Computed values

SnGe₃ (space group R3̄), (112̄0) surface plane, 10.3 Å slab by BLYP -> density of electronic states g(E) within roughly 0.2 eV on either side of the Fermi level 0.357 states/eV per atom
PtBa₂As₂ (space group C2/m), (010) surface plane, 8.5 Å slab by WC -> density of electronic states g(E) within roughly 0.2 eV on either side of the Fermi level 0.489 states/eV per atom
Al₄Co₃Mn (space group P4/mmm), (110) surface plane, 8.0 Å slab by r2SCAN meta-GGA -> density of electronic states g(E) within roughly 0.2 eV on either side of the Fermi level 0.503 states/eV per atom, spin polarisation of the electronic states near the Fermi level -20.61 %, highest spin magnetic moment among all atomic sites 3.416 μ_B
MnWVTi (space group F4̄3m) by r2SCAN meta-GGA -> density of electronic states g(E) within roughly 0.2 eV on either side of the Fermi level 1.112 states/eV per atom, average Fermi velocity 3.810 10⁵ m/s
HfNiAs₂, film with its surfaces parallel to the (001) planes, around 13 Å in thickness, indices relative to the ordered structure's axes, outermost As exchanged for Bi by DFT (PBEsol) -> density of electronic states g(E) within roughly 0.2 eV on either side of the Fermi level 0.431 states/eV per atom
W₄Ti₃ (space group R3̄m), (0001) surface plane, 6.3 Å slab by DFT-LDA -> density of electronic states g(E) within roughly 0.2 eV on either side of the Fermi level 1.430 states/eV per atom
ZnCuAs (space group P3̄m1), (0001) surface plane, 21.6 Å slab by DFT (PBEsol) -> density of electronic states g(E) within roughly 0.2 eV on either side of the Fermi level 0.401 states/eV per atom
In₂Te (space group C2/m), (110) surface plane, 12.4 Å slab by PBEsol+D3(BJ) -> density of electronic states g(E) within roughly 0.2 eV on either side of the Fermi level 0.362 states/eV per atom
Ni₂UP₂ (space group I4/mmm), (100) surface plane, 7.4 Å slab by DFT (PBEsol) -> density of electronic states g(E) within roughly 0.2 eV on either side of the Fermi level 1.419 states/eV per atom, spin polarisation of the electronic states near the Fermi level 50.74 %, highest spin magnetic moment among all atomic sites 2.112 μ_B
CoHfSi (space group P4/nmm), (100) surface plane, 5.5 Å slab by BEEF-vdW -> density of electronic states g(E) within roughly 0.2 eV on either side of the Fermi level 1.016 states/eV per atom
PdMoTiZr (space group F4̄3m) by HSE06 hybrid DFT -> density of electronic states g(E) within roughly 0.2 eV on either side of the Fermi level 0.356 states/eV per atom, average Fermi velocity 4.382 10⁵ m/s
RhLaSi₂ (space group P2₁/m), (100) surface plane, 8.8 Å slab by DFT (PBEsol) -> density of electronic states g(E) within roughly 0.2 eV on either side of the Fermi level 0.501 states/eV per atom
Ni₃PdFe (space group P1̄) by DFT (PBEsol) -> density of electronic states g(E) within roughly 0.2 eV on either side of the Fermi level 0.916 states/eV per atom, spin polarisation of the electronic states near the Fermi level -64.35 %, Hill shear modulus 90.41 GPa, Young's modulus (Voigt–Reuss–Hill average) 237.8 GPa, highest spin magnetic moment among all atomic sites 2.858 μ_B, polycrystalline Poisson's ratio ν (Hill average) 0.315
molybdenum phosphide (MoP), film with its surfaces parallel to the (110) planes, roughly 8 angstroms thick by TM -> density of electronic states g(E) within roughly 0.2 eV on either side of the Fermi level 0.803 states/eV per atom
PtIrW₂ (space group P4/mmm), (110) surface plane, 9.6 Å slab by DFT (PBEsol) (remark: doubtful) -> density of electronic states g(E) within roughly 0.2 eV on either side of the Fermi level 0.842 states/eV per atom
bcc chromium, (311) surface plane, 3.8 Å slab by HLE17 (remark: doubtful: the run may have ended in a false, metastable or unconverged electronic or spin state) -> density of electronic states g(E) within roughly 0.2 eV on either side of the Fermi level 0.624 states/eV per atom, spin polarisation of the electronic states near the Fermi level -10.04 %, highest spin magnetic moment among all atomic sites 4.589 μ_B
In2GaTe3 (space group I4/mmm), (100) surface, 4.3 Å film by r2SCAN meta-GGA -> density of electronic states g(E) within roughly 0.2 eV on either side of the Fermi level 0.390 states/eV per atom
ZnPd₄Sc₅ (space group P4/mmm), (110) surface plane, 4.6 Å slab by r2SCAN+rVV10 -> density of electronic states g(E) within roughly 0.2 eV on either side of the Fermi level 0.804 states/eV per atom
NbYAsO (space group P4/nmm), (100) surface plane, 5.9 Å slab by r2SCAN meta-GGA -> density of electronic states g(E) within roughly 0.2 eV on either side of the Fermi level 0.697 states/eV per atom
Cu3Au-type Ir₃Ta, (311) surface plane, 7.0 Å slab by DFT-LDA -> density of electronic states g(E) within roughly 0.2 eV on either side of the Fermi level 0.938 states/eV per atom
ZnRuHf₂ (space group P4/mmm) by r2SCAN+SOC -> density of electronic states g(E) within roughly 0.2 eV on either side of the Fermi level 0.322 states/eV per atom
NiCuAl3, (11-20) film, about 8 Å thick by HSE06 hybrid DFT -> density of electronic states g(E) within roughly 0.2 eV on either side of the Fermi level 0.352 states/eV per atom
purple plague (AuAl₂), film with its surfaces parallel to the (311) planes, roughly 13 angstroms thick by r2SCAN meta-GGA -> density of electronic states g(E) within roughly 0.2 eV on either side of the Fermi level 0.419 states/eV per atom
AlRh₈ (space group I4/mmm) by HSE06 hybrid DFT -> density of electronic states g(E) within roughly 0.2 eV on either side of the Fermi level 1.111 states/eV per atom